First-principles data

When neutral phosphorus on the arsenic site (PAs) (site 3 of 5) in Al5As5In2P2 (Cm) (42-atom cell, μ_i = μ_i(pure element)) is calculated with r2SCAN+D3(BJ) (remark: doubtful: it includes the strain energy of another functional's geometry), the defect formation energy is -0.1 eV.
We ran rVV10 on La2Ir3CuP4 (P-4m2) and found that its density of states within about 0.4 eV of the Fermi level is 0.430 states/eV per atom.
When a neutral iridium monovacancy (VIr) (7-fold site) in Ir7Ni2Y3 (C2/m) (calculated in a cell of 36 atoms) is calculated with HSE06, the density of states within about 0.4 eV of the Fermi level is 0.565 states/eV per atom.
We ran HSE06 on copper on the platinum site (CuPt) (12-fold site) in GeInPt5 (P4/mmm) (sublattice concentration 1/20) and found that its substitution energy is 0.0 eV.